* FeB-type HfSi [Pnma], (100) surface, 6.9 Å film: optB88-vdW near-Fermi-level density of states (DOS, window half-width ≈ 0.2 eV) 0.498 states/eV per atom
* WSi2, (001) film, about 8 Å thick, with Ge for the outermost Si: r²SCAN near-Fermi-level density of states (DOS, window half-width ≈ 0.2 eV) 0.498 states/eV per atom